Task: estimate the transition-state theory on r2SCAN+rVV10 result for a single Mn adatom on monolayer h-BN (remark: this method missed its lab check on barriers; the search for paths was incomplete; the prefactor is assumed, and may be tenfold off; only a scale, as the barrier is under 3 kT).
Answer: site-to-site jump frequency per path along the easiest direction at 25 °C 5.7e+12 s⁻¹, site-to-site jump frequency per path along the easiest direction at 100 °C 7.3e+12 s⁻¹, site-to-site jump frequency per path along the easiest direction at 250 °C 1e+13 s⁻¹ and site-to-site jump frequency per path along the easiest direction at 400 °C 1.4e+13 s⁻¹

Task: estimate the transition-state theory on RPBE with PBEsol's prefactor result for an isolated W adatom on Ta(110) with 25% Ti in the top layer (remark: not checked against measurements; the added element's arrangement is assumed).
Answer: site-to-site jump frequency per path along the easiest direction at 25 °C 0.019 s⁻¹, site-to-site jump frequency per path along the easiest direction at 100 °C 12 s⁻¹, site-to-site jump frequency per path along the easiest direction at 250 °C 20000 s⁻¹ and site-to-site jump frequency per path along the easiest direction at 400 °C 1.2e+06 s⁻¹

Task: estimate the transition-state theory on rev-vdW-DF2 result for a single Pd adatom on bare TiN(111), ending in Ti (remark: the same calculation in r2SCAN+rVV10 missed its lab check on barriers; the program warned about an electronic state; only a scale, as the barrier is under 3 kT).
Answer: site-to-site jump frequency per path along the easiest direction at 400 °C 1.1e+11 s⁻¹

Q: What does transition-state theory on r2SCAN+rVV10 give for a P monomer on bare AlN(10-10) (remark: this method missed its lab check on barriers; the search for paths was incomplete; assumes that the spin changes freely along the path)?
A: The site-to-site jump frequency per path along the easiest direction at 25 °C is 4.2e-10 s⁻¹, the site-to-site jump frequency per path along the easiest direction at 100 °C is 1.2e-05 s⁻¹, the site-to-site jump frequency per path along the easiest direction at 250 °C is 1.5 s⁻¹ and the site-to-site jump frequency per path along the easiest direction at 400 °C is 1000 s⁻¹.